Calculated properties

SrAl6Si4 (R-3c) by DFT (r2SCAN) => total solar absorptance of a smooth, flat surface 20 %, localized surface plasmon resonance quality factor −ε$_{1}$/ε$_{2}$ at 350 nm 1.32, 350 nm reflectivity 74 %, light transmittance τ$_{v}$ of a layer of thickness 10 nm under daylight illumination 10 %, difference in reflectivity between polarization directions at a wavelength of 350 nm 3 points, second-highest principal plasma energy divided by the highest 0.85
Tl$_{3}$SeI (I4mm) by r²SCAN+rVV10 => net magnetization 0.00 μ_B/atom
Li$_{2}$CoIO$_{6}$ (R$\bar{3}$), no spin by r²SCAN+U => mean atomic volume 9.3 Å^3/atom
ScInO2 (R-3m) by r²SCAN+rVV10 => modulus of rigidity 71 GPa, Young's modulus of elasticity 181 GPa
Y$_{2}$MgPd$_{2}$ (P4/mbm) by DFT (r2SCAN) => energy width ΔE of the transparent range above the lowest plasmon resonance 0.00 eV, width of the hyperbolic energy window 0.00 eV, color coordinate L* 78, minimum ħω_p over polarizations 3.43 eV
half-Heusler TiRhSb (F$\bar{4}$3m) by r²SCAN+rVV10 => lowest optical phonon frequency ω$_{opt}$(Γ) 210 cm-1, highest Γ-point phonon frequency including LO–TO splitting 283 cm-1, mean polar phonon frequency 232 cm-1
Ba$_{2}$NCl (R$\bar{3}$m) by DFT (r2SCAN) => ΔE$_{f}$ -1.59 eV per atom
HgAlS2 (C2/m) by r²SCAN, of the electrons alone, at long wavelengths => birefringence Δn 0.548, refractive index n 2.427
Ba4Nb7O15 (P4/mmm) by DFT (r2SCAN) => volumetric mass density 6.79 g cm⁻³, decomposition energy ΔE$_{d}$ (compound minus competing phases) 4 meV per atom, cohesive energy (E$_{coh}$) 6.61 eV per atom, Fermi-level density of states 0.19 per eV per atom
SrPb(CN$_{2}$)$_{2}$ (Pmc2$_{1}$) by DFT (r2SCAN) => ΔE$_{f}$ -0.46 eV per atom
Tl$_{2}$NiSe$_{2}$ (Pbam) by hybrid DFT (HSE06) => calculated bandgap 0.54 eV
RbCaCl$_{3}$ (R$\bar{3}$c) by DFT (r2SCAN) => calculated bandgap 5.99 eV